| formula | symmetry | system | theory | result |
|---|---|---|---|---|
| MnP-type PdSi | Pnma | (010) surface, 5.2 Å film | revPBE | electron work function 4.43 eV |
| monoclinic Al5As10Ga2In3 | Pm | - | GGA-PBEsol | mean atomic volume 24.4 A^3/atom |